According to HSE06 + a hydrogenic model with r²SCAN's band mass, an interstitial Cu atom in α-Ga2O3 (space group R-3c) (remark: a lower state may be missing; less sure for a partly filled d or f shell; the host's gap may be too narrow; this method missed its lab check) has a transition level ε(+/0) measured from the VBM of 4.62 eV and a transition level ε(+/0) measured down from the CBM of 0.02 eV.

According to PBEsol ΔSCF on r²SCAN+rVV10 geometries, an N atom (bonded to 2 H and C, and to Hf of the surface; donating an H bond to O) of intact adsorbed aniline on pristine monoclinic HfO2(001) (adsorbed at an areal density of 0.95/nm²) (remark: not checked against measurements; the surface is metastable, as it has a lower form) has a N 1s photoemission binding-energy shift ΔEb from the N site bonded to 2 H and C in an isolated aniline molecule of 0.42 eV.

According to r²SCAN + T-matrix and Boltzmann transport, Te incorporated on the P sublattice in ZB InP (defects of charge +1, ignoring scattering from mobile carriers) (remark: this method missed its lab check on dopants that give free carriers; the defect's scattering is probably a little low) has a critical defect concentration for a 10% drop in κL at 300 K of 1.6e+18 cm^-3 and a critical defect concentration for a 50% drop in κL at 300 K of 4.5e+19 cm^-3.

According to HSE06 on r²SCAN+rVV10 geometries, a free-standing (111) film of 3 cation layers cut from polar orthorhombic (Pca21) ZrO2 (polar axis c, with 4 H2O taken up on each face per 46 Å² cell) (remark: the same calculation in r2SCAN+rVV10 missed its lab check; includes the effect of the field from its faces' net charge) has an adsorption energy per H2O relative to the bare film (negative if favorable) of -0.973 eV.

According to DD-PBE0 on HSE06 geometries, Si incorporated on the Ga sublattice neighboring a Zn vacancy in InGaZnO4 (space group P2/m) (Ga and Zn ordered in rows, charge 0, spin 1/2, about C1 symmetry, nucleus: O with 3 In at 2.09 to 2.10 Å, 3.07 Å from the atom with the most spin) (remark: this charge is never the stable one) has an isotropic ¹⁷O hyperfine constant A_iso of -8.11 MHz, an axial component of the ¹⁷O hyperfine tensor, (A∥ − A_iso)/2 of -5.23 MHz, a ¹⁷O quadrupolar coupling constant CQ of 3.51 MHz and a spin-up minus spin-down electron count in the atom's Voronoi cell of 0.029 electrons.

At the r2SCAN meta-GGA level, an In atom (neighbours O at 2.13, 2.13, 2.17, 2.17 and 2.21 Å; nearest metal Ga at 3.00 Å; 2.38 Å from the defect) at an O vacancy (charge +1; the missing O was bonded to 2 In and 2 Zn; nearest metals Zn at 1.9 Å, Zn at 2.0 Å, In at 2.4 Å, In at 2.5 Å and Ga at 3.3 Å) in a-In–Ga–Zn–O with cation ratio In:Ga:Zn = 2:1:1 (remark: not checked against measurements; a learned potential made the glass; it may ionize in a larger cell; this method's Ga and In couplings were 30 to 70% too small in two measured radicals; the isotropic part lacks core polarization; this form is never the stable one in HSE06) shows a ¹¹⁵In isotropic hyperfine coupling constant of 468 MHz, a principal hyperfine parameter Aii of ¹¹⁵In (smallest in magnitude) of 454 MHz, a ¹¹⁵In hyperfine interaction along the principal axis of second-strongest coupling of 456 MHz and a principal value of A(¹¹⁵In) with the largest magnitude of 494 MHz.

According to PBEsol + Boltzmann transport with a constant mean free path, YCd3 (space group Fm-3m) (r2SCAN structure) (remark: the same calculation in r2SCAN missed its lab check) has a nH(295 K) from the magnitude of the mean Hall coefficient of 1.42 ×10²² cm⁻³ and a μH/λ at 295 K (mean free path λ in nm) of 2.88 cm²/Vs.

According to rev-vdW-DF2//r²SCAN+rVV10, the reaction Zr(acac)* + F* + Sn(acac)2(g) → Zr(acac)2* + SnF(acac)(g) at a top Zr atom (originally bonded to 6 F) on amorphous ZrF4 (1.39 nm² cell) (remark: not checked against measurements; a state may be metastable; crowded by its periodic images; one site of one small amorphous model) has a ΔE_uptake of the ligand of -0.57 eV.